Simulation summary

Ag1 Ba4 (Pm-3m) was studied in r²SCAN, where its interband ε2 (0.5 eV) equals 52, its interband ε2 (0.75 eV) equals 25, its interband ε2 (1 eV) equals 27, its interband ε2 (1.25 eV) equals 21, its interband ε2 (1.5 eV) equals 16 and its interband ε2 (2 eV) equals 5.1.
Within r²SCAN, B6 Cr1 Mn2 (Immm) is found to have an interband ε2 (0.5 eV) of 26, an interband ε2 (0.75 eV) of 14, an interband ε2 (1 eV) of 12, an interband ε2 (1.25 eV) of 16, an interband ε2 (1.5 eV) of 18 and an interband ε2 (2 eV) of 21.
Within r²SCAN+rVV10, Ba4 Ge1 I2 S1 (P2/m) is found to have an interband ε2 (0.5 eV) of 3.2, an interband ε2 (0.75 eV) of 3.7, an interband ε2 (1 eV) of 4.2, an interband ε2 (1.25 eV) of 3.9, an interband ε2 (1.5 eV) of 3.8 and an interband ε2 (2 eV) of 3.3.
Within r²SCAN, Al7 Ca1 Cu1 La1 (P4mm) is found to have an interband ε2 (3 eV) of 17 and an interband ε2 (5 eV) of 6.0.
Within r²SCAN, C1 Pd1 Ti3 (I4/mcm) is found to have an interband ε2 (0.5 eV) of 47, an interband ε2 (0.75 eV) of 35, an interband ε2 (1 eV) of 31, an interband ε2 (1.25 eV) of 25, an interband ε2 (1.5 eV) of 19 and an interband ε2 (2 eV) of 15.
Au2NiAl (P4mm) was studied in r²SCAN, where its interband ε2 (3 eV) equals 9.5 and its interband ε2 (5 eV) equals 6.3.
In3 Si1 Y2 (Pmm2) was studied in r²SCAN, where its interband ε2 (3 eV) equals 15 and its interband ε2 (5 eV) equals 6.7.
Within r²SCAN, Sr3Ca2Pt2 (C2/m) is found to have an interband ε2 (3 eV) of 4.3 and an interband ε2 (5 eV) of 4.0.
Fe4 Ga1 Ti1 (F-43m) was studied in r²SCAN, where its interband ε2 (0.5 eV) equals 79, its interband ε2 (0.75 eV) equals 59, its interband ε2 (1 eV) equals 53, its interband ε2 (1.25 eV) equals 37, its interband ε2 (1.5 eV) equals 34 and its interband ε2 (2 eV) equals 29.
As1 Ir2 Si1 Sr1 (I4mm) was studied in r²SCAN, where its interband ε2 (3 eV) equals 14 and its interband ε2 (5 eV) equals 7.5.
Within r²SCAN, Mn1 Pd1 Rh1 Sc1 (F-43m) is found to have an interband ε2 (3 eV) of 11 and an interband ε2 (5 eV) of 10.
Within r²SCAN, Au3 Sn2 Yb2 (R-3m) is found to have an interband ε2 (0.5 eV) of 79, an interband ε2 (0.75 eV) of 62, an interband ε2 (1 eV) of 41, an interband ε2 (1.25 eV) of 31, an interband ε2 (1.5 eV) of 29 and an interband ε2 (2 eV) of 26.
Within r²SCAN+rVV10, Bi1 S2 Sc1 (P2/c) is found to have an interband ε2 (0.5 eV) of 0.32, an interband ε2 (0.75 eV) of 0.15, an interband ε2 (1 eV) of 0.46, an interband ε2 (1.25 eV) of 1.9, an interband ε2 (1.5 eV) of 3.0 and an interband ε2 (2 eV) of 7.7.
Au2 Ba1 Bi2 Sr1 (P-3m1) was studied in r²SCAN+rVV10, where its interband ε2 (0.5 eV) equals 8.6, its interband ε2 (0.75 eV) equals 10, its interband ε2 (1 eV) equals 9.7, its interband ε2 (1.25 eV) equals 8.2, its interband ε2 (1.5 eV) equals 14 and its interband ε2 (2 eV) equals 24.
Within r²SCAN, Ni1 Se5 Y6 (C2/m) is found to have an interband ε2 (0.5 eV) of 36, an interband ε2 (0.75 eV) of 23, an interband ε2 (1 eV) of 18, an interband ε2 (1.25 eV) of 15, an interband ε2 (1.5 eV) of 11 and an interband ε2 (2 eV) of 5.3.
Within r²SCAN, Mg2Ir2B (Cmmm) is found to have an interband ε2 (3 eV) of 8.2 and an interband ε2 (5 eV) of 9.1.
TiTaPdAu (P4mm) was studied in r²SCAN, where its interband ε2 (3 eV) equals 16 and its interband ε2 (5 eV) equals 9.6.
BaPdPtSb2 (I4/mmm) was studied in r²SCAN+rVV10, where its interband ε2 (0.5 eV) equals 36, its interband ε2 (0.75 eV) equals 25, its interband ε2 (1 eV) equals 20, its interband ε2 (1.25 eV) equals 16, its interband ε2 (1.5 eV) equals 17 and its interband ε2 (2 eV) equals 13.
Ge3 Ho1 Ni1 (Cmmm) was studied in r²SCAN, where its interband ε2 (3 eV) equals 15 and its interband ε2 (5 eV) equals 11.
Within r²SCAN+rVV10, Pb6 S5 (C2/m) is found to have an interband ε2 (3 eV) of 20 and an interband ε2 (5 eV) of 6.9.
Within r²SCAN, Be12 Pd1 (I4/mmm) is found to have an interband ε2 (0.5 eV) of 37, an interband ε2 (0.75 eV) of 35, an interband ε2 (1 eV) of 27, an interband ε2 (1.25 eV) of 23, an interband ε2 (1.5 eV) of 21 and an interband ε2 (2 eV) of 17.
BaCaSn2 (Cmcm) was studied in r²SCAN, where its interband ε2 (3 eV) equals 12 and its interband ε2 (5 eV) equals 6.1.
Within r²SCAN+rVV10, As4 Ba3 Zn2 (C2/m) is found to have an interband ε2 (3 eV) of 12 and an interband ε2 (5 eV) of 8.7.
As1 P1 Sc2 (P4/mmm) was studied in r²SCAN, where its interband ε2 (0.5 eV) equals 3.5, its interband ε2 (0.75 eV) equals 0.71, its interband ε2 (1 eV) equals 3.5, its interband ε2 (1.25 eV) equals 16, its interband ε2 (1.5 eV) equals 16 and its interband ε2 (2 eV) equals 14.
Within r²SCAN, CrFeRh2 (I-4m2) is found to have an interband ε2 (3 eV) of 25 and an interband ε2 (5 eV) of 6.6.
Within r²SCAN, Ti3Co2 (P4/mmm) is found to have an interband ε2 (3 eV) of 25 and an interband ε2 (5 eV) of 8.1.
Within r²SCAN, Ca7 Li2 N2 Tl1 (Cmmm) is found to have an interband ε2 (0.5 eV) of 25, an interband ε2 (0.75 eV) of 26, an interband ε2 (1 eV) of 12, an interband ε2 (1.25 eV) of 7.0, an interband ε2 (1.5 eV) of 3.4 and an interband ε2 (2 eV) of 5.2.
Within r²SCAN, SrCa2MgRh (P4/mmm) is found to have an interband ε2 (3 eV) of 5.2 and an interband ε2 (5 eV) of 2.5.
Within r²SCAN, MgHfZrIn (P4/nmm) is found to have an interband ε2 (3 eV) of 11 and an interband ε2 (5 eV) of 6.9.
Within r²SCAN, Hf3InC2 MAX phase is found to have an interband ε2 (0.5 eV) of 36, an interband ε2 (0.75 eV) of 30, an interband ε2 (1 eV) of 21, an interband ε2 (1.25 eV) of 16, an interband ε2 (1.5 eV) of 17 and an interband ε2 (2 eV) of 17.
Ba8Pd3Au2 (Cmmm) was studied in r²SCAN, where its interband ε2 (3 eV) equals 7.5 and its interband ε2 (5 eV) equals 5.4.
Ca1 Ge1 Mg2 (P4/nmm) was studied in r²SCAN, where its interband ε2 (0.5 eV) equals 21, its interband ε2 (0.75 eV) equals 14, its interband ε2 (1 eV) equals 10, its interband ε2 (1.25 eV) equals 17, its interband ε2 (1.5 eV) equals 19 and its interband ε2 (2 eV) equals 24.